{"formula": "W4Se7Te", "sg": "Cm", "case": "+1.2% biaxial strain in the (100) plane", "xc": "PBE+D3(BJ)", "harmonic mean of the directional hole effective masses [mₑ]": 0.827, "E_strained − E_unstrained [meV per atom]": 3.854, "average in-plane normal stress (+ tensile, − compressive) [GPa]": 2.531}